Calculated properties

r²SCAN run on RbLi(NO3)2 (C2/c) finished: hole effective mass along [101] = 28 mₑ, effective mass of holes at an angle of 17° to [10−1] = 35 mₑ, hole effective mass along the b axis = 43 mₑ
r²SCAN shifted to the HSE06 gap run on ordered Ga0.5Al0.5N (P3m1) finished: threshold energy for direct absorption of 1 per micrometer = 4.24 eV, computed blueshift of the absorption onset from the bandgap = 0.02 eV, threshold energy for direct absorption of 10 per micrometer = 5.14 eV, α_direct at λ = 589 nm = 0.00 per μm, ideal PCE at 0.5 μm absorber thickness (direct transitions only) = 0.0 %
r²SCAN run on CdF6K2Li2 (C2/m) finished: computed band-gap energy = 5.63 eV
r²SCAN run on YScCu (Pnma) finished: bulk modulus B = 67 GPa